formula & space group & case & method & remark & result \\
\hline
SnSi5C6 & R3 & +0.8% biaxial strain in the (0001) plane & GFN1-xTB (tight binding) & - & mean electron mass 0.63 electron masses \\
monoclinic Ge₅SnSiC₅ & Pm, monoclinic & uniaxial strain ∥ [010]: +1% & PBEsol & - & lattice constant a 6.145 Å; lattice constant b 3.282 Å; lattice constant c 8.327 Å; density 5.638 g/cm³; mean distance to the nearest neighbour 1.933 Å; shortest distance from C to its first shell of neighbours 1.560 Å \\
tetragonal CuVOTe & P4/nmm, tetragonal & (001)-plane biaxial strain: +0.5% & PBEsol & - & calculated band gap 0.0 eV \\
rhombohedral yttrium scandium indium nitride Y₂ScInN₄ & R3̄m, rhombohedral & - & LDA & - & lattice constant a 3.327 Å; lattice constant c 31.88 Å; density 6.415 g/cm³; mean distance to the nearest neighbour 2.318 Å \\
monoclinic NbW₂Mo intermetallic & Pm, monoclinic & pressurized to 4 GPa & r2SCAN & - & density of states within about 0.2 eV of the Fermi level 0.388 states/eV per atom; mean Fermi velocity 7.915 10⁵ m/s \\
monoclinic ruthenium iridium silicide RuIr₃Si₈ & C2/m, monoclinic & - & PET-OMat-S (machine-learned potential) & - & bulk modulus 182 GPa \\
Ca3ZnF8 & Cmmm & - & SevenNet-l3i5 (machine-learned potential) & - & volume 15 Å³ per atom \\
orthorhombic Sn₃GeO₈ & Pmmm, orthorhombic & (001)-plane biaxial strain: -1.5% & PET-OMat-S (machine-learned potential) & - & volume 12 Å³ per atom \\
monoclinic Sb₄S₄BrI₃ & Pm, monoclinic & uniaxial strain ∥ [001]: +1% & PBE+D3 & - & mean electron mass 0.34 electron masses \\
tetragonal strontium hafnium niobium oxide Sr₂HfNbO₆ & P4/mmm, tetragonal & - & SevenNet-0 (machine-learned potential) & - & volume 14 Å³ per atom \\
orthorhombic TiNiGeSi & Pmn2₁, orthorhombic & [001], [100] shear strain component = +6.75% & PBE & - & mean distance to the nearest neighbour 2.423 Å; shortest distance from Si to its first shell of neighbours 2.345 Å; longest distance from Si to its first shell of neighbours 2.724 Å \\
monoclinic SnCSi₂O₈ & C2, monoclinic & - & r2SCAN & - & calculated band gap 3.5 eV \\
hexagonal titanium zinc lead carbide Ti₄ZnPbC₂ & P6̄m2, hexagonal & - & PBEsol & - & density of states within about 0.2 eV of the Fermi level 0.483 states/eV per atom \\
monoclinic hafnium tin sulfide HfSnS₄ & Pc, monoclinic & - & PBE & - & energy of formation -0.8 eV per atom \\
In2SbBr & - & sheet, on the lattice of In2SbCl & PBEsol & - & mean distance to the nearest neighbour 2.909 Å; height between the outermost atoms 3.937 Å; mean distance from the Br site to its 4 nearest neighbours 2.968 Å \\
monoclinic zirconium titanium silicide ZrTi₃Si₄ & P2₁/m, monoclinic & - & r2SCAN & - & energy of formation -0.8 eV per atom \\
orthorhombic RbCeOSe & Pmm2, orthorhombic & - & PBEsol & - & lattice constant a 3.953 Å; lattice constant b 5.418 Å; lattice constant c 5.691 Å; density 4.366 g/cm³; mean distance to the nearest neighbour 2.545 Å; shortest distance from O to its first shell of neighbours 2.185 Å \\
tetragonal lead zirconium titanium oxide Pb₂ZrTiO₆ & P4mm, tetragonal & uniaxial strain ∥ [110]: -1% & PET-OMAD-S+D3(BJ) (machine-learned potential) & doubtful: it relaxed to a cell whose proportions differ from the given one's by over 8% & energy relative to the unstrained cell 0.762 meV/atom; uniaxial stress, positive in tension -1.832 GPa \\
orthorhombic Mo₂IrCu intermetallic & Pmm2, orthorhombic & pressurized to 6 GPa & PBEsol & - & longest distance from Ir to its first shell of neighbours 2.774 Å; change in volume -1.994 % \\
trigonal K₂As₂SnS₆ & P3̄, trigonal & lattice fixed to that of Tl₂As₂SnS₆ & PBEsol & - & lowest optical phonon at the zone centre (negative if imaginary) 49.84 cm⁻¹; mean electronic relative permittivity 6.349; long-wavelength refractive index (mean over directions) 2.520 \\
orthorhombic niobium titanium silicide NbTi₃Si₄ & Pmmm, orthorhombic & - & WC & - & density of states within about 0.2 eV of the Fermi level 0.582 states/eV per atom \\
monoclinic Ge₃Sn₃N₈ & Pm, monoclinic & uniaxial strain ∥ [001]: +1% & PBE & doubtful & hole mass (harmonic mean over directions) 2.030 m_e \\
trigonal SnMoS₂Se₂ & P3m1, trigonal & - & SCAN & - & density of states within about 0.4 eV of the Fermi level 0.170 states/eV per atom \\
hexagonal sodium manganese phosphide Na₆MnP₄ & P6₃mc, hexagonal & - & PBE & - & net moment 0.1 μB per atom \\